Calculated properties

In<sub>5</sub>AlP<sub>5</sub>As [Cm], Al<sub>In</sub><sup>0</sup> defect (site 5 of 5), 36-atom host supercell, chemical potentials taken from the elemental phases | DFT (LDA) | formation energy -0.68 eV
Mo<sub>3</sub>VS<sub>6</sub>Se<sub>2</sub> [Cm], Vac<sub>S</sub><sup>0</sup> defect (site 6 of 6), 24-atom host supercell, chemical potentials taken from the elemental phases | r²SCAN+D3(BJ) | formation energy 3.10 eV
MgZn<sub>2</sub>Se<sub>2</sub>Te [P3m1], Te<sub>Se</sub><sup>0</sup> defect (site 3 of 4), 48-atom host supercell, chemical potentials taken from the elemental phases | r²SCAN+D4+SOC | formation energy 1.05 eV
Ge<sub>5</sub>C [P-3m1], V<sub>C</sub><sup>0</sup> defect, 36-atom simulation cell, Ge-rich chemical potentials | DFT (LDA) (remark: doubtful: it includes the strain energy of another functional's geometry) | formation energy 0.59 eV
CdZn<sub>3</sub>S<sub>3</sub>Se [P3m1], V<sub>Zn</sub><sup>0</sup> defect (next to 1 S and 3 Se), 32-atom host supercell, chemical potentials taken from the elemental phases | PET-MAD-S 1.6+D3(BJ) (machine-learned potential) | formation energy 3.86 eV
Hf4ZrSe6Te4 [P3m1], neutral Se interstitial, 45-atom cell, from the pure elements | HSE06+D3(BJ) (remark: doubtful: it includes the strain energy of another functional's geometry) | formation energy 1.01 eV
TiNiSi<sub>4</sub> [C2/m], V<sub>Ni</sub><sup>0</sup> defect, 36-atom host supercell, chemical potentials taken from the elemental phases | DFT-PBEsol | formation energy 2.25 eV
CsVP<sub>2</sub>S<sub>7</sub> [C2], Vac<sub>S</sub><sup>0</sup> defect (site 2 of 4), 33-atom host supercell, chemical potentials taken from the elemental phases | r²SCAN+D3(BJ) (remark: doubtful: it includes the strain energy of another functional's geometry) | formation energy 1.50 eV
TaNi<sub>3</sub> [Pm-3n], V<sub>Ta</sub><sup>0</sup> defect, 32-atom simulation cell, Ni-rich chemical potentials | PET-OMat-S (machine-learned potential) | formation energy 2.76 eV
TiMnIrGe [F-43m], V<sub>Ir</sub><sup>0</sup> defect, 32-atom host supercell, chemical potentials taken from the elemental phases | hybrid DFT (HSE06) (remark: doubtful: it includes the strain energy of another functional's geometry) | formation energy 2.18 eV
HfSnO<sub>4</sub> [I-4m2], V<sub>Sn</sub><sup>0</sup> defect, 30-atom host supercell, chemical potentials taken from the elemental phases | DFT-PBEsol | formation energy 12.21 eV
Cs3NbO8 [I-42m], neutral Cs vacancy (8-fold site), 24-atom cell, from the pure elements | DFT (r2SCAN) | formation energy 4.24 eV